Computed values

crystal & symmetry & method & shear modulus [GPa] & Young modulus [GPa] \\
\hline
Ti$_4$Cu$_3$Li$_2$Na$_3$O$_{12}$ & C2/m, #12 & r²SCAN+U & 52 & 136 \\
LaAgSn$_2$P$_4$S$_{12}$ & P1, #1 & r2SCAN & 14 & 35 \\
MgLi$_3$GeP$_3$ & C222$_1$, #20 & r2SCAN & 38 & 93 \\
CoCsGe$_2$O$_6$ & P$\bar{3}$1m, #162 & r²SCAN+U & 38 & 98 \\